DFT results

Cr2Al [I4/mmm] / r2SCAN / V/N 13.4 Å³ per atom
FeNiRh4Ga2 [P4/mmm] / r2SCAN / V/N 13.2 Å³ per atom
Ba6RhAs2Br3 [C2/m] / r2SCAN+rVV10 / V/N 36.7 Å³ per atom
LaGd2Mg3Ir3 [Amm2] / r2SCAN / V/N 21.3 Å³ per atom
RbCaInF6 [Imma] / r2SCAN / V/N 19.9 Å³ per atom
NaCuTiTeSe2 [P2_1/m] / r2SCAN / V/N 22.3 Å³ per atom
Pt8AuB5 [C2/m] / r2SCAN / V/N 13.0 Å³ per atom
TaAgAl2 [P4/mmm] / r2SCAN / V/N 16.4 Å³ per atom
Tb2CoGa8 [P4/mmm] / r2SCAN / V/N 17.7 Å³ per atom
CaLa2Pt4Ga3 [P-4m2] / r2SCAN / V/N 20.9 Å³ per atom
RbLiPr2S4 [Cmcm] / r2SCAN+rVV10 / V/N 26.2 Å³ per atom
TlSc3(BO3)4 [R32] / r2SCAN / V/N 10.8 Å³ per atom